AlIn2N3 [Imm2], uniaxial strain ∥ [001]: -3.6%, transverse dimensions constant; HSE06@PBE; theoretical band gap: 1.78 eV
ordered In0.5Ga0.5S0.5Se0.5 [P-6m2], biaxial ε∥ = +0.75%, (0001) plane; PBE+D3(BJ); theoretical band gap: 0.45 eV
Ge3Si3N8 [P-6], +3% biaxial strain in the (0001) plane; HSE06@PBE; theoretical band gap: 3.96 eV
Sr2SnTiO6 [I4/m]; r2SCAN; theoretical band gap: 3.23 eV
Al2Ga3NP4 [R3m]; PBE0; theoretical band gap: 1.06 eV
Pt3Rb2S4 [Fmmm]; HSEsol; theoretical band gap: 2.41 eV
Pb6S5Se [P-3m1], +2.4% biaxial strain in the (0001) plane; PBE0@PBE; theoretical band gap: 1.23 eV
C3Si [P3m1]; HSE06; theoretical band gap: 2.17 eV
Ru3Co [Imm2], +3% uniaxial strain along [010], other dimensions held; PBE+rVV10L; theoretical band gap: 0.00 eV
beta-germanium telluride; LDA; theoretical band gap: 0.53 eV [observed: GeTe (R3m): optical gap 0.8 eV (crystalline, approximate absorption edge, probably Burstein-shifted above the true gap)]
purple plague (AuAl2) [Fm-3m], -1% uniaxial strain along [111]; r2SCAN; theoretical band gap: 0.00 eV [observed: unstrained AuAl2 (Fm-3m): band gap 0 eV (a metal, no gap)]
ordered Si0.5Ge0.5 [Ama2], -1.6% [100] uniaxial strain; LDA; theoretical band gap: 0.24 eV [observed: Si0.5Ge0.5 (alloy, amorphous): optical gap 1.43 eV (film, hydrogenated a-Si,Ge:H, about 50 at.% Ge, magnetron sputtered, Tauc plot)]
ordered Ga0.5In0.5Bi [P3m1]; HSE06+D3(BJ); theoretical band gap: 0.00 eV
WTiLi2O6 [Pmm2]; PBEsol; theoretical band gap: 1.25 eV
ordered Hf0.5Zr0.25Ti0.25O2 [I-4], (100) plane strained biaxially by +2.4%, remaining dimensions unchanged; HSE06; theoretical band gap: 5.10 eV
Sn3PbBa2O9 [P4/mmm], pressurized to 5 GPa; PBE; theoretical band gap: 1.06 eV